TASK predicts that Mg2SeTe(11-20) surface [No. 166] (12.1 Å film) has a valence band maximum below the vacuum level of 5.0 eV. N12 predicts that RaCa2Sb2(10-11) surface [No. 164] (11.9 Å film) has a valence band maximum below the vacuum level of 3.1 eV. LDA predicts that germanium incorporated on the arsenic sublattice (Ge_As) in a sheet of AsP (6.25% Ge) has a valence band maximum below the vacuum level of 5.4 eV. r2SCAN gives CdZnS2(1 0 0) surface [No. 115] (5.9 Å film) a valence band maximum below the vacuum level of 6.1 eV.